Within RPBE, isolated Co_ad on Cu(100) with a 1/4 ML I adlayer (remark: not checked against measurements; the added element's arrangement is assumed) is found to have a hopping diffusion barrier in the easiest direction of 0.543 eV.